Within rev-vdW-DF2, Al(pentane-2,4-dionato)(CH$_{3}$) adsorbate on RhAl(110) with mixed Al/Rh termination (acac: acetylacetonate) is found to have an Al–O bond length in the adsorbate of 1.88 Å and a maximum C–O bond distance in the adsorbate of 1.45 Å.

Within rev-vdW-DF2, Al(pentane-2,4-dionato)(CH$_{3}$) adsorbate on Al$_{3}$Sc(111) with mixed Al/Sc termination (acac: acetylacetonate) (remark: some starts fell apart, so it may be short-lived) is found to have an Al–O bond length in the adsorbate of 1.89 Å and a maximum C–O bond distance in the adsorbate of 1.59 Å.